Calculated properties

Sc2MgN (space group R-3m) by r2SCAN → maximum magnetic moment on an individual atom 0.15 μ_B, volume magnetization μ_0M 0.00 T, modulus of the electron spin polarization P(E_F) 0.00 %, energy of the lowest non-ferromagnetic order relative to the ferromagnetic state -4 meV per magnetic atom
Sc4As3Se (space group Cmmm) by r2SCAN → heat of formation -1.7 eV per atom